Simulation summary

LAK on r2SCAN geometries gives an O atom (bonded to 1 In, 1 Ga and 2 Zn; 3.92 Å from the defect) at interstitial H (charge +1; as a hydroxyl; nearest metals Ga at 2.5 Å, Zn at 2.7 Å, Zn at 2.7 Å, In at 2.8 Å and Zn at 2.8 Å) in amorphous InGaZnO4 (cooled at 3 K/ps) (remark: such values missed their lab check; a learned potential made the glass) an electric quadrupole coupling constant C_Q of the O-17 nucleus of 2.77 MHz. DFT (r2SCAN) predicts that an O atom (bonded to 2 In, 1 Ga and 1 Zn; 2.81 Å from the defect) at interstitial H (charge +1; as a hydroxyl; nearest metals In at 2.6 Å, Ga at 2.6 Å, In at 2.6 Å, Ga at 2.6 Å and In at 2.9 Å) in amorphous In-Ga-Zn oxide (In:Ga:Zn = 2:1:1) (remark: such values missed their lab check; a learned potential made the glass; includes a lasting rearrangement of the glass) has an electric quadrupole coupling constant C_Q of the O-17 nucleus of -1.73 MHz and an electric field gradient asymmetry parameter of 0.45. DFT (r2SCAN) gives an O atom (bonded to 1 In, 2 Ga and 1 Zn; 3.68 Å from the defect) at an O vacancy holding one H (charge +1; as H on metal; the missing O was bonded to 2 In and 1 Zn; nearest metals In at 1.9 Å, Zn at 2.3 Å, In at 2.6 Å, Ga at 2.9 Å and Ga at 3.3 Å) in a-In–Ga–Zn–O with cation ratio In:Ga:Zn = 3:2:1 (remark: such values missed their lab check; a learned potential made the glass; includes a lasting rearrangement of the glass) an electric quadrupole coupling constant C_Q of the O-17 nucleus of 3.31 MHz and an electric field gradient asymmetry parameter of 0.72. r2SCAN with semicore states gives an O atom (bonded to 1 In and 3 Zn at 1.90 to 2.11 Å) in amorphous In-Ga-Zn oxide (In:Ga:Zn = 5:1:3) (defect-free, quenched sample 3) (remark: such values missed their lab check; a learned potential made the glass; the sign means little, as η is near 1) an electric quadrupole coupling constant C_Q of the O-17 nucleus of -1.88 MHz. DFT (r2SCAN) predicts that an O atom (bonded to 2 In and 1 Ga at 1.90 to 2.09 Å) in amorphous In-Ga oxide (In:Ga = 3:1) (defect-free, quenched sample 2) (remark: such values missed their lab check; a learned potential made the glass) has an electric quadrupole coupling constant C_Q of the O-17 nucleus of 5.43 MHz and an electric field gradient asymmetry parameter of 0.19. LAK on r2SCAN geometries gives an O atom (bonded to 2 In, 1 Ga and 1 Zn; 3.01 Å from the defect) at interstitial H (charge -1; as H on metal; nearest metals In at 1.9 Å, In at 2.0 Å, Ga at 2.8 Å, Ga at 3.0 Å and In at 3.3 Å) in a-In–Ga–Zn–O with cation ratio In:Ga:Zn = 2:2:1 (remark: such values missed their lab check; a learned potential made the glass; usually not the lowest form at this charge) an electric quadrupole coupling constant C_Q of the O-17 nucleus of -1.54 MHz. HSE06 on r2SCAN geometries gives an O atom (bonded to 4 In; 2.96 Å from the defect) at interstitial H (charge -1; as H on metal; nearest metals In at 1.8 Å, In at 2.6 Å, In at 2.7 Å, In at 3.0 Å and In at 3.1 Å) in amorphous In-Zn-O with In:Zn = 5:1 (remark: such values missed their lab check; a learned potential made the glass; usually not the lowest form at this charge) an electric quadrupole coupling constant C_Q of the O-17 nucleus of -2.00 MHz. HSE06 on r2SCAN geometries predicts that an O atom (bonded to 2 Ga and 2 Zn at 1.86 to 2.23 Å) in amorphous Ga-Zn-O with Ga:Zn = 1:1 (defect-free, quenched sample 1) (remark: such values missed their lab check; a learned potential made the glass) has an electric quadrupole coupling constant C_Q of the O-17 nucleus of 4.40 MHz. HSE06 on r2SCAN geometries predicts that an O atom (bonded to 1 In and 2 Zn; 3.51 Å from the defect) at an O vacancy (charge 0; the missing O was bonded to 2 In and 2 Zn; nearest metals In at 2.1 Å, Zn at 2.1 Å, Zn at 2.6 Å, In at 3.2 Å and In at 3.5 Å) in a-In–Ga–Zn–O with cation ratio In:Ga:Zn = 4:2:3 (remark: such values missed their lab check; a learned potential made the glass; it may ionize in a larger cell; includes a lasting rearrangement of the glass) has an electric quadrupole coupling constant C_Q of the O-17 nucleus of 5.75 MHz. LAK on r2SCAN geometries gives an O atom (bonded to 1 In and 2 Ga; to 2 In and 2 Ga without the defect; 2.70 Å from the defect) at interstitial H (charge -1; as a hydroxyl; nearest metals Ga at 2.3 Å, In at 2.5 Å, Ga at 2.6 Å, In at 2.8 Å and Ga at 2.9 Å) in a-In–Ga–Zn–O with cation ratio In:Ga:Zn = 1:2:1 (remark: such values missed their lab check; a learned potential made the glass; it may ionize in a larger cell; metals trap two of the electrons, and in HSE06 such forms are almost never as stable as charge +1; includes a lasting rearrangement of the glass) an electric quadrupole coupling constant C_Q of the O-17 nucleus of 4.71 MHz. r2SCAN with semicore states predicts that an O atom (bonded to 2 In and 1 Ga at 1.83 to 2.17 Å) in amorphous In-Ga-O with In:Ga = 1:1 (defect-free, quenched sample 3) (remark: such values missed their lab check; a learned potential made the glass) has an electric quadrupole coupling constant C_Q of the O-17 nucleus of 4.83 MHz. HSE06 on r2SCAN geometries predicts that an O atom (bonded to 3 Ga and 1 Zn; 2.62 Å from the defect) at interstitial H (charge -1; as H on metal; nearest metals Ga at 1.7 Å, Ga at 2.0 Å, Ga at 2.2 Å, Ga at 2.7 Å and Ga at 2.9 Å) in amorphous Ga-Zn-O with Ga:Zn = 5:1 (remark: such values missed their lab check; a learned potential made the glass; usually not the lowest form at this charge) has an electric quadrupole coupling constant C_Q of the O-17 nucleus of -1.54 MHz. LAK on r2SCAN geometries predicts that an O atom (bonded to 1 In and 2 Ga; 3.36 Å from the defect) at an O vacancy holding one H (charge +1; as H on metal; the missing O was bonded to 2 Ga and 1 Zn; nearest metals Ga at 1.9 Å, Zn at 1.9 Å, Ga at 2.4 Å, Ga at 3.7 Å and Zn at 3.9 Å) in amorphous In-Ga-Zn oxide (In:Ga:Zn = 1:3:2) (remark: such values missed their lab check; a learned potential made the glass) has an electric quadrupole coupling constant C_Q of the O-17 nucleus of -4.19 MHz. LAK on r2SCAN geometries predicts that an O atom (bonded to 2 In and 1 Ga; to 3 In and 1 Ga without the defect; 3.45 Å from the defect) at an O vacancy holding one H (charge +1; as H on metal; the missing O was bonded to 1 In and 2 Zn; nearest metals Zn at 2.0 Å, Zn at 2.2 Å, In at 2.5 Å, Zn at 3.0 Å and In at 3.1 Å) in amorphous In-Ga-Zn oxide (In:Ga:Zn = 2:1:3) (remark: such values missed their lab check; a learned potential made the glass) has an electric quadrupole coupling constant C_Q of the O-17 nucleus of -2.96 MHz. DFT (r2SCAN) gives an O atom (bonded to 2 In and 2 Zn; 3.46 Å from the defect) at interstitial H (charge +1; as a hydroxyl; nearest metals Zn at 2.6 Å, Ga at 2.7 Å, Zn at 2.8 Å, Zn at 2.8 Å and In at 2.9 Å) in a-In–Ga–Zn–O with cation ratio In:Ga:Zn = 5:1:6 (remark: such values missed their lab check; a learned potential made the glass; the sign means little, as η is near 1) an electric quadrupole coupling constant C_Q of the O-17 nucleus of -1.59 MHz and an electric field gradient asymmetry parameter of 0.94. HSE06 on r2SCAN geometries gives an O atom (bonded to 1 In and 2 Zn; 3.85 Å from the defect) at an O vacancy (charge +2; the missing O was bonded to 2 In and 2 Zn; nearest metals In at 2.0 Å, Zn at 2.4 Å, In at 2.7 Å, Zn at 2.8 Å and In at 3.4 Å) in a-In–Ga–Zn–O with cation ratio In:Ga:Zn = 4:1:1 (remark: such values missed their lab check; a learned potential made the glass; includes a lasting rearrangement of the glass) an electric quadrupole coupling constant C_Q of the O-17 nucleus of 4.76 MHz.